cubic Al1 Cu3 S4 (P-43m), (1 1 1) slab by r²SCAN -> surface formation energy 0.64 J/m^2
Sc2SnO2 (I4/mmm), (103) surface by r²SCAN -> WF 3.69 eV
rhombohedral Zr39C26H (R3), no spin by r²SCAN -> cell volume per atom 15.5 Å³ per atom
monoclinic Al1 Mo4 V5 (C2/m) by r²SCAN+rVV10 -> cell volume per atom 14.2 Å³ per atom
Zr3SnO8 (P2), neutral O vacancy by r²SCAN -> vacancy-induced Δμ_tot 0.00 Bohr magnetons
β-magnesium arsenide (P-3m1), (10-12) slab by r²SCAN+rVV10 -> surface formation energy 0.75 J/m^2
rhombohedral gallium fluoride, no spin by r²SCAN -> volumetric mass density 4.57 g/cm³, atomisation energy per atom 4.27 eV atom⁻¹ [expt.: GaF3 (R-3c): density = 4.47 g/cm³ (298 K), cohesive energy = 4.35 eV per atom (heats of formation)]
TaPd2Cu (Pmmn), (001) surface by PET-MAD, on structures that it relaxed and DFT didn't (remark: on (001), O next to Ta, H to Pd and Ta) -> energy barrier for H2O(ads) dissociation from a machine learning force field (MLFF), with structures optimised by the same model 0.66 eV, transition-state energy for H2O dissociation (MLIP energies and geometries) -0.01 eV, MLIP energy of adjacent coadsorbed H2O fragments (MLIP-relaxed structures) -0.91 eV
stannite Cu2CdSiTe4 (I-42m) by HSE06+D3 -> theoretical E_gap 1.42 eV
tetragonal Ca3 N4 U1 (I4/mmm), (1 0 0) slab by r²SCAN -> surface formation energy 0.85 J/m^2
hexagonal Ce1 Mg1 Pd1 (P-62m) by r²SCAN+rVV10 -> volumetric mass density 6.54 g/cm³, signed distance to the hull of all other phases (positive above) -15 meV/atom, atomisation energy per atom 4.09 eV atom⁻¹, electronic DOS g(E_F) 0.97 per eV per atom
hexagonal Ag1 Ca1 Ge1 (P-62m), (20-21) slab by r²SCAN -> surface formation energy 0.90 J/m^2
trigonal C5 Ta2 Zr4 (P-3m1) by r²SCAN -> weighted surface energy of the Wulff shape 1.81 J/m^2, surface area fraction of the dominant form on the equilibrium crystal shape 71.5 %, flatness of the minimum-surface-energy crystal shape 1.02, elongation of the crystal's equilibrium form 1, ECS sphericity 0.84, formation energy at a particle size of 5 nm -0.627 eV atom⁻¹
orthorhombic La3 Ni4 Si4 (Immm), (1 1 4) slab by PET-MAD -> adsorption energy of intact H2 from a machine-learned potential, with geometries optimized by the same potential -0.39 eV
Ag2InGaTe2Se2 (C2) by r²SCAN+rVV10 -> E_b (hydrogenic donor) 7.9 meV, hydrogenic donor radius 77.8 Å, ε_static (point-charge screening) 11.6
ZrTe3 (P21/m) by optB86b-vdW -> volumetric mass density 6.78 g/cm³, signed distance to the hull of all other phases (positive above) -28 meV/atom, electronic DOS g(E_F) 0.32 per eV per atom [expt.: density = 6970 kg/m³, or 6.97 g/cm³]